CdAl₄P₄Se [R3m, #160]; r2SCAN (remark: signs depend on the cell's orientation); piezoelectric constant d15 -0.5 pC/N; piezoelectric constant d22 -0.4 pC/N; piezoelectric constant d31 -0.4 pC/N; piezoelectric constant d33 1.0 pC/N
ZnAlON [Pca21]; r2SCAN (remark: signs depend on the cell's orientation); piezoelectric constant d15 -4.9 pC/N; piezoelectric constant d24 -5.7 pC/N; piezoelectric constant d31 -2.7 pC/N; piezoelectric constant d32 -3.1 pC/N; piezoelectric constant d33 5.2 pC/N
CuBeGaSe3 [Cm]; r2SCAN (remark: signs depend on the cell's orientation); piezoelectric constant d31 0.0 pC/N; piezoelectric constant d32 1.0 pC/N; piezoelectric constant d33 -0.3 pC/N; piezoelectric constant d35 -0.7 pC/N
SnSbBS₄ [P2₁, #4]; r2SCAN+rVV10 and r2SCAN (remark: signs depend on the cell's orientation); piezoelectric constant d14 4.5 pC/N; piezoelectric constant d16 -9.7 pC/N; piezoelectric constant d21 -9.1 pC/N; piezoelectric constant d22 1.1 pC/N; piezoelectric constant d23 -4.3 pC/N; piezoelectric constant d25 22.5 pC/N
wurtzite boron phosphide; r2SCAN (remark: signs depend on the cell's orientation); piezoelectric constant d15 0.7 pC/N; piezoelectric constant d31 0.3 pC/N; piezoelectric constant d33 -0.7 pC/N
Ba2MgSnS5 [Cmc21]; r2SCAN+rVV10 and r2SCAN (remark: signs depend on the cell's orientation); piezoelectric constant d15 -21.3 pC/N; piezoelectric constant d24 13.9 pC/N; piezoelectric constant d31 -3.9 pC/N; piezoelectric constant d32 8.5 pC/N; piezoelectric constant d33 -0.6 pC/N
AgCrP₂Se₆ [C2, #5]; r2SCAN+rVV10 and PBEsol+U (remark: signs depend on the cell's orientation); piezoelectric constant d34 2.2 pC/N; piezoelectric constant d36 0.0 pC/N
Sn2Se3S [Pm]; r2SCAN+rVV10 and r2SCAN (remark: signs depend on the cell's orientation); piezoelectric constant d31 -0.1 pC/N; piezoelectric constant d32 -0.9 pC/N; piezoelectric constant d33 0.8 pC/N; piezoelectric constant d35 -2.7 pC/N
Ce3BeCrS7 [P63]; r2SCAN+U and PBEsol+U (remark: signs depend on the cell's orientation); piezoelectric constant d14 -2.5 pC/N; piezoelectric constant d15 4.5 pC/N; piezoelectric constant d31 5.3 pC/N; piezoelectric constant d33 -19.4 pC/N
YWN3 [Pmc21]; r2SCAN (remark: signs depend on the cell's orientation); piezoelectric constant d15 12.6 pC/N; piezoelectric constant d24 9.1 pC/N; piezoelectric constant d31 -5.2 pC/N; piezoelectric constant d32 -1.5 pC/N; piezoelectric constant d33 20.7 pC/N
ScTi₂O₅ [Cc, #9]; r2SCAN+U and HSE06 (remark: signs depend on the cell's orientation); piezoelectric constant d31 -1.3 pC/N; piezoelectric constant d32 0.6 pC/N; piezoelectric constant d33 0.6 pC/N; piezoelectric constant d35 -1.0 pC/N
Cd4BeTe5 [I-4]; r2SCAN+rVV10 and r2SCAN (remark: signs depend on the cell's orientation); piezoelectric constant d14 2.9 pC/N; piezoelectric constant d15 1.7 pC/N; piezoelectric constant d31 1.4 pC/N; piezoelectric constant d36 2.8 pC/N
Cu₂CdSiS₄ [I-42m, #121]; r2SCAN (remark: signs depend on the cell's orientation); piezoelectric constant d14 -7.7 pC/N; piezoelectric constant d36 -4.2 pC/N
AgGaGeS4 [I-4]; r2SCAN (remark: signs depend on the cell's orientation); piezoelectric constant d14 -5.7 pC/N; piezoelectric constant d15 -4.5 pC/N; piezoelectric constant d31 0.1 pC/N; piezoelectric constant d36 -8.6 pC/N
CaAg₂SiS₄ [I222, #23]; r2SCAN (remark: signs depend on the cell's orientation); piezoelectric constant d14 45.8 pC/N; piezoelectric constant d25 27.5 pC/N; piezoelectric constant d36 41.2 pC/N
Ag₂CdSnSe₂S₂ [C2, #5]; r2SCAN+rVV10 and r2SCAN (remark: signs depend on the cell's orientation); piezoelectric constant d14 -8.1 pC/N; piezoelectric constant d16 11.4 pC/N; piezoelectric constant d21 7.4 pC/N; piezoelectric constant d22 1.9 pC/N; piezoelectric constant d23 -9.2 pC/N; piezoelectric constant d25 -7.3 pC/N
BaGa2SiS6 [P1]; r2SCAN (remark: signs depend on the cell's orientation); piezoelectric constant d11 1.2 pC/N; piezoelectric constant d12 0.8 pC/N; piezoelectric constant d13 2.0 pC/N; piezoelectric constant d14 -1.0 pC/N; piezoelectric constant d15 -22.0 pC/N; piezoelectric constant d16 6.9 pC/N
Mn₂FeGaO₆ [P1, #1]; r2SCAN+U and HSE06 (remark: signs depend on the cell's orientation); piezoelectric constant d21 3.5 pC/N; piezoelectric constant d22 -2.0 pC/N; piezoelectric constant d23 2.3 pC/N; piezoelectric constant d24 -20.4 pC/N; piezoelectric constant d25 -0.1 pC/N; piezoelectric constant d26 -2.8 pC/N
BiSbTeSe₂ [R3m, #160]; r2SCAN+rVV10 and r2SCAN (remark: signs depend on the cell's orientation); piezoelectric constant d15 31.1 pC/N; piezoelectric constant d22 -8.3 pC/N; piezoelectric constant d31 -2.0 pC/N; piezoelectric constant d33 20.0 pC/N
Sr₂LaTaN₄ [Pmn2₁, #31]; r2SCAN (remark: signs depend on the cell's orientation); piezoelectric constant d15 7.4 pC/N; piezoelectric constant d24 3.7 pC/N; piezoelectric constant d31 13.7 pC/N; piezoelectric constant d32 25.8 pC/N; piezoelectric constant d33 -53.5 pC/N
γ-manganese monosulfide [P6₃mc, #186]; r2SCAN and HSE06 (remark: signs depend on the cell's orientation); piezoelectric constant d15 -6.7 pC/N; piezoelectric constant d31 -3.5 pC/N; piezoelectric constant d33 6.0 pC/N
Ag₃NSeO₃ [R3c, #161]; r2SCAN (remark: signs depend on the cell's orientation); piezoelectric constant d15 -11.2 pC/N; piezoelectric constant d22 -1.2 pC/N; piezoelectric constant d31 -4.8 pC/N; piezoelectric constant d33 18.6 pC/N
Mn₂VO₃(PO₄) [Cm, #8]; r2SCAN+U and HSE06 (remark: signs depend on the cell's orientation); piezoelectric constant d31 -17.6 pC/N; piezoelectric constant d32 0.2 pC/N; piezoelectric constant d33 9.3 pC/N; piezoelectric constant d35 4.7 pC/N
BiTiSbO₆ [P312, #149]; r2SCAN (remark: signs depend on the cell's orientation); piezoelectric constant d14 -12.1 pC/N; piezoelectric constant d22 4.5 pC/N
Y₂Cu₂O₅ [Pna2₁, #33]; r2SCAN and HSE06 (remark: signs depend on the cell's orientation); piezoelectric constant d15 -0.1 pC/N; piezoelectric constant d24 -0.2 pC/N; piezoelectric constant d31 0.7 pC/N; piezoelectric constant d32 0.1 pC/N; piezoelectric constant d33 0.0 pC/N
BaAg₂TiS₄ [I222, #23]; r2SCAN (remark: signs depend on the cell's orientation); piezoelectric constant d14 -8.5 pC/N; piezoelectric constant d25 22.4 pC/N; piezoelectric constant d36 -6.8 pC/N
indium monosulfide [P-6m2, #187]; r2SCAN+rVV10 and r2SCAN (remark: signs depend on the cell's orientation); piezoelectric constant d22 -0.2 pC/N
ZnGaAlTe2Se2 [P1]; r2SCAN+rVV10 and r2SCAN (remark: signs depend on the cell's orientation); piezoelectric constant d11 1.2 pC/N; piezoelectric constant d12 -0.3 pC/N; piezoelectric constant d13 -0.5 pC/N; piezoelectric constant d14 -1.5 pC/N; piezoelectric constant d15 0.7 pC/N; piezoelectric constant d16 -0.2 pC/N
Cu₂CdSiTeSe₃ [Cm, #8]; r2SCAN (remark: signs depend on the cell's orientation); piezoelectric constant d11 0.2 pC/N; piezoelectric constant d12 0.2 pC/N; piezoelectric constant d13 -1.0 pC/N; piezoelectric constant d15 4.1 pC/N; piezoelectric constant d24 -4.2 pC/N; piezoelectric constant d26 -1.5 pC/N
Zr₂TiPd₄Sb₄ [I-42m, #121]; r2SCAN (remark: signs depend on the cell's orientation); piezoelectric constant d14 -0.2 pC/N; piezoelectric constant d36 0.3 pC/N
ZnCoGeO4 [P4122]; r2SCAN+U and HSE06 (remark: signs depend on the cell's orientation); piezoelectric constant d14 -0.2 pC/N
NaZnSiO3(OH) [P212121]; r2SCAN (remark: signs depend on the cell's orientation); piezoelectric constant d14 2.0 pC/N; piezoelectric constant d25 6.3 pC/N; piezoelectric constant d36 1.7 pC/N